DFT results

## K2Pu3O8(SeO3)2 [P-1]
r²SCAN results
electron mass (at 8° from the normal to the bc plane): 36 m_e

## Mn3Fe2V(PO4)6 [P1]
r2SCAN+U results
electron mass (at 3° from [1−10]): 0.90 m_e
electron mass (at 5° from [110]): 1.1 m_e
electron mass (at 2° from the normal to the ab plane): 31 m_e

## Rb3NpSb2Te6 [C2/m]
r2SCAN+rVV10 results
electron mass (along a): 0.43 m_e
electron mass (along b): 0.44 m_e
electron mass (normal to the ab plane): 9.7 m_e

## Gd2O2Te (gadolinium oxytelluride) [I4/mmm]
r²SCAN results
electron mass (in the ab plane): 1.7 m_e